First-principles data

With DFT-r2SCAN, we obtain for Al8Co4Sr in I4/mmm, No. 139 an interband ε_2 at 0.5 eV of 75, an interband ε_2 at 0.75 eV of 45, an interband ε_2 at 1 eV of 29, an interband ε_2 at 1.25 eV of 27, an interband ε_2 at 1.5 eV of 24 and an interband ε_2 at 2 eV of 15.